Computed values

DFT-LDA gives Rb2NaRhF6 [Fm-3m] (remark: doubtful) a directionally averaged hole effective mass (harmonic mean) of 6.661 mₑ.
PBE+D3(BJ) predicts that aluminium nitride has a directionally averaged hole effective mass (harmonic mean) of 0.666 mₑ.
DFT (r2SCAN) predicts that cristobalite-like boron orthophosphate (remark: doubtful) has a directionally averaged hole effective mass (harmonic mean) of 3.649 mₑ.
DFT-LDA gives monoclinic YTaS$_{4}$ [P2/c, monoclinic] a directionally averaged hole effective mass (harmonic mean) of 0.395 mₑ.
rSCAN gives 2H-CuGaO2 [P63/mmc] (remark: doubtful) a directionally averaged hole effective mass (harmonic mean) of 3.481 mₑ.
DFT (PBE) gives Na2O [Fm-3m] (-1% uniaxial strain along [001]) (remark: doubtful) a directionally averaged hole effective mass (harmonic mean) of 1.551 mₑ.
When ZnS (F-43m) is measured, the hole mass is 0.59 m_e (zincblende, 300 K). AM05 predicts that sphalerite (zinc(II) sulfide) has a directionally averaged hole effective mass (harmonic mean) of 0.374 mₑ.
TPSS gives rhombohedral potassium iododichloride [R$\bar{3}$m, rhombohedral] a directionally averaged hole effective mass (harmonic mean) of 1.369 mₑ.
DFT (PBEsol) predicts that rhombohedral GaScN$_{2}$ [R3m, rhombohedral] (lattice fixed to that of GaAlN$_{2}$) (remark: doubtful) has a directionally averaged hole effective mass (harmonic mean) of 1.822 mₑ.
WC gives layered LiCoO2 [R-3m] (-3% biaxial strain in the (10-10) plane) (remark: doubtful) a directionally averaged hole effective mass (harmonic mean) of 3.643 mₑ.
revTPSS predicts that tetragonal GaAl$_{2}$N$_{3}$ [I4/mmm, tetragonal] (+2% uniaxial deformation along [100]) (remark: doubtful) has a directionally averaged hole effective mass (harmonic mean) of 0.697 mₑ.
DFT (r2SCAN) gives cubic dirubidium sulfide (+0.75% uniaxial deformation along [001]) (remark: doubtful) a directionally averaged hole effective mass (harmonic mean) of 2.816 mₑ.
optB88-vdW gives rock-salt SrS [Fm-3m] a directionally averaged hole effective mass (harmonic mean) of 0.522 mₑ.
DFT (PBE) gives orthorhombic iron diphosphide [Pnnm, orthorhombic] (lattice fixed to that of RuP$_{2}$) (remark: doubtful: the gap is so narrow that the bands may be inverted) a directionally averaged hole effective mass (harmonic mean) of 2.386 mₑ.
Experimentally, TiO2 (anatase, I41/amd) at ambient pressure has a hole mass of 0.8 m_e. DFT (r2SCAN) gives anatase titanium(IV) oxide [I4$_{1}$/amd, tetragonal] (at 2.5 gigapascals) a directionally averaged hole effective mass (harmonic mean) of 1.436 mₑ.
DFT-LDA predicts that rock salt calcium monosulfide [Fm$\bar{3}$m, cubic] (at 3 gigapascals) has a directionally averaged hole effective mass (harmonic mean) of 0.433 mₑ.